formula	space group	system	method	remark	result
reaction Ni(iPr-dad)2* → Ni(CH3CH(CH3)NCHCHNC(CH3)CH3)(iPr-dad)* + H* on Ni/Si-terminated NiSi(111) precovered with 3.9 I per nm²	-	1.54 nm² cell, iPr-dad: 1,4-diisopropyl-1,4-diazabutadiene	rev-vdW-DF2	this method missed its lab check on clean surfaces' barriers	activation energy from the adsorbed reactant 0.57 eV
HfZrO4	P21	interstitial Ar, an ordered alloy	DFT-r2SCAN	this charge state isn't settled	net atomic charge of Ar from Bader analysis, defect charge state +4 -0.02 e; net atomic charge of Ar from Bader analysis, defect charge state -1 -0.04 e; net atomic charge of Ar from Bader analysis, defect charge state -2 -0.04 e; net atomic charge of Ar from Bader analysis, defect charge state -4 -0.06 e
gaseous Zr(NCO)(NMe2)3	-	name: tris(dimethylamido)(isocyanato)zirconium	ωB97X-D3(BJ)	-	ZPE 7.050 eV
beta-Ga2O3	-	barium on the gallium site, tetrahedral Ga site, -1 charge state, free-carrier scattering neglected, defect concentration 1 × 10²⁰ cm⁻³, T = 300 K, RTA	PBEsol (partly with r²SCAN force constants) + T-matrix and Boltzmann transport	the same calculation in r2SCAN missed its lab check on dopants that give free carriers; the defect's scattering is probably a little low	frequency up to which the spectral thermal conductivity integrates to 50% of κ_lat 2.3 THz; phonon MFP Λ at κ_cum/κ_L = 50% 26 nm
second intermediate in the aqueous cleavage of the Si-O bond of Si(OH)2F-OSi(OH)3 (a cluster model of SiO2) by water	-	6 further explicit waters, in pure water, associative path; at this point: adduct	B3LYP-D4/C-PCM	-	Si-O bond distance (bond to the leaving group) 1.708 Å
third transition state in the aqueous cleavage of the Ge-O bond of Ge(OH)3-OSiH3 (a cluster model of SiGe's oxide) by water	-	6 further explicit waters, in pure water, associative path; at this point: H transfer	B3LYP-D4/C-PCM	-	Ge-O bond distance (bond to the leaving group) 1.991 Å; imaginary frequency magnitude 536 cm⁻¹
short-circuited Pt/BaTiO3/Pt heterostructure (tetragonal P4mm film, all layers (001)-oriented)	-	17 cation planes thick, ending in TiO2, fcc Pt strained to fit the film, abrupt single-domain model, with Al in place of all the outermost cations at its top interface, polarized toward the top interface, reached by spontaneous reversal from the opposite polarity	LDA on r²SCAN+rVV10 geometries	not checked against measurements; carriers spilled into the film in r2SCAN+rVV10, so barriers and fields reflect a pinned band edge, not the interface; carriers spilled into the film in r2SCAN+rVV10, so barriers and fields reflect a pinned band edge, not the interface in the reference capacitor	shift of the top interface's electron barrier from the stoichiometric interface's (with the stoichiometric capacitor polarized the opposite way) -0.42 eV
HfC	Fm-3m	Ge on Hf's site	PBEsol on r²SCAN geometries	not checked against measurements	Ge impurity formation energy, referenced to bulk Ge and bulk Hf 6.53 eV
bare InP(110)	-	reaction Bi (adatom) + P (top layer) → Bi (top layer) + P (adatom) (an adatom's exchange into the top layer), A = 1.47 nm² per surface cell	HSE06-D3(BJ)//r²SCAN+rVV10	not checked against measurements	forward reaction barrier, E_a,fwd 1.20 eV; reverse activation barrier with an intermediate as starting state 0.48 eV
amorphous InGaO_x (In/Ga = 1/2)	-	O atom (neighbours Ga at 1.91 Å (which has 4 O), Ga at 1.92 Å (5 O), In at 2.18 Å (6 O); 3.41 Å from the defect) at an O vacancy (charge +2; the missing O was bonded to 4 In; nearest metals In at 2.0 Å, In at 2.2 Å, In at 2.5 Å, Ga at 3.2 Å and In at 3.5 Å), 1 eV broadening, energies calibrated against the measured ZnO peak	r²SCAN with half a core hole	not checked against measurements; a learned potential made the glass; includes a lasting rearrangement of the glass	O K-edge absorption intensity at the top of peak 1 of 2 (as a cross section) 1.40 Mb; oxygen K-edge photoabsorption cross section at peak 2 of 2 0.45 Mb
reaction Ru(Me-amd)2(CO)2* → Ru(Me-amd)2(CO)* + CO* on Al-terminated RuAl(100) precovered with 22.3 Ru per nm²	-	1.61 nm² cell, Me-amd: N,N'-dimethylacetamidinate	r²SCAN+rVV10//rev-vdW-DF2	the same calculation in rev-vdW-DF2 missed its lab check on clean surfaces' barriers; may include the slab's own magnetism; the program warned about an electronic state; the search may have missed a lower arrangement of the layer	E_TS − E(gas-phase reactant) -6.69 eV
single silver adatom on a bare MgO(100) surface	-	-	transition-state theory on r²SCAN+rVV10	this method missed its lab check on barriers	single-path hopping rate in the most favourable direction at 25 °C 1.4e+09 s⁻¹; single-path hopping rate in the most favourable direction at 100 °C 4.7e+09 s⁻¹; single-path hopping rate in the most favourable direction at 250 °C 1.9e+10 s⁻¹
cubic Y2O3	Ia-3	interstitial O, charge +1, C1 symmetry, local vibrational mode: the only one, mainly a stretch of O-O	HSE06 at r²SCAN's lattice	its lab check passed, but had no case like this	wave number within the harmonic approximation 1273 cm⁻¹
a-InGaZnO (In:Ga:Zn = 5:1:6) with one O atom replaced by N	-	oxygen site, original nearest neighbors: Ga 1.82 Å, Zn 1.85 Å, In 2.06 Å	HISS	a learned potential made the glass; not checked against measurements, and a related check on crystals missed; a single hole may be bound too weakly; one site in one model	effective Hubbard correlation energy U of the defect 0.17 eV
aqueous reaction in which F⁻ breaks the Ge-Ge bond of the Ge model cluster Ge(GeH3)(OH)2-GeH3	-	associative attack at 1 molar etchant, with 4 more water molecules included explicitly	ωB97M-V/SMD//B3LYP-D4	this method missed its lab check; ωB97M-V's barriers for Ge and SiGe are far above those from measured etch rates	ΔG‡(25 °C, largest rise from reactants or any earlier minimum) 110.2 kJ/mol; log₁₀(k_TST/s⁻¹) per bond (25 °C, [etchant] = 1 M) -6.5; per-bond log_10(k_TST/L mol⁻¹ s⁻¹) at 25 °C in the dilute limit -6.5
4H-SiC	-	vanadium on the silicon site paired with a hydrogen interstitial defect, 4H polytype, charge -2, spin 1, on the quasi-cubic site of Si, about Cs symmetry, nucleus: H with 1 V at 1.70 Å and 3 Si at 1.86 to 1.87 Å, part of the defect, 1.7 Å from the atom with the most spin	DFT-HSE06	-	¹H A-tensor principal component of least magnitude 8.60 MHz; ¹H A-tensor principal component of second-largest magnitude -33.5 MHz; ¹H HFC A_zz (principal value of largest magnitude) -33.5 MHz
tetragonal N1 Ti2	P4_2/mnm	bromine trapped by the nitrogen vacancy, Br coordinated by 6 Ti, vacancy formation energy included, Br from HBr releasing H2, removed N referenced to elemental N	PBEsol on rescaled r²SCAN geometries	not checked against measurements	heat of solution without zero-point correction 6.79 eV; E_sol incl. r2SCAN ZPE 6.82 eV
O vacancy near the SiO2 interface on the polar faces of 4H-SiC (model 3)	-	3.8 Å deep in amorphous SiO2 measured from interface 1, SiO2 on the (0001) Si face of 4H-SiC, site bonded to 2 Si atoms	TASK	one site in one model; includes a wider rearrangement of the stack; its rebonding leaves an atom further out short of a bond; not converged with the cell's size; the same calculation in HSE06 missed its lab check	E(+2/0) − E_V in terms of the 4H-SiC valence band edge 0.97 eV
the reaction WH2Cp2* → WHCp2* + H* on W(110)	-	-	r²SCAN+rVV10//rev-vdW-DF2	the same calculation in rev-vdW-DF2 missed its lab check; an adsorbate's ring lies on the surface, and has nearly left its metal; it probably has a faster way to split	activation energy from the adsorbed reactant 0.20 eV
bixbyite In2O3	Ia-3	Mg on In's site next to Mg on In's site, charge -1, spin 1/2, on the In site with 6 O at a mean 2.18 Å and the In site with 6 O at a mean 2.19 Å, about C1 symmetry, nucleus: O with 2 Mg at 2.10 to 2.26 Å and 1 In at 2.27 Å, with the most spin	r²SCAN on HSE06 geometries	this charge is never the stable one	¹⁷O NQCC -13.2 MHz; net unpaired spin inside the atomic Voronoi polyhedron 0.733 electrons
aqueous cleavage of the Si-C bond of Si(OH)2F-CH2SiH3 (a cluster model of SiC or SiCO) by water (helped by NH3)	-	associative attack at 1 molar etchant, with 3 more water molecules included explicitly	B3LYP-D4/C-PCM	this method missed its lab check	Gibbs free energy rise ΔG (25 °C, between the two barrier-defining points of ωB97M-V) 141.9 kJ/mol
amorphous indium gallium zinc oxide with an atomic ratio of In:Ga:Zn = 3:2:1	-	O atom (of those within 4 Å) whose 1s level changes most at interstitial H (charge -1)	r²SCAN ΔSCF	not checked against measurements; a learned potential made the glass; some sites aren't minima in HSE06; some sites include a lasting rearrangement of the glass; most sites probably have a lower form	1σ spread of the O 1s core-level binding-energy shift over 32 sites 0.39 eV
RuO2	P42/mnm	interstitial P, most stable site, P next to 3 O, host Ru displaced off the lattice sites, P taken from P2 gas	RPBE on rescaled r²SCAN geometries	not checked against measurements; run without spin, though r2SCAN would give the crystal moments	heat of solution without zero-point correction -0.48 eV; E_sol incl. r2SCAN ZPE -0.38 eV
the reaction Si3H8* → SiH3SiHSiH3* + H* on Ni-terminated δ-Ni2Si(100) (axes b < a < c) precovered with 2.9 CH2CHCH2 per nm²	-	1.05 nm² cell	harmonic transition-state theory on rev-vdW-DF2	this method missed its lab check on clean surfaces' barriers; the layer rearranges into a higher form than its reference, and a lower one may exist; an adsorbate has partly split; an adsorbed state may be short-lived	log10(k_rev/s⁻¹) at 300 °C, per site at unit coverages 9.8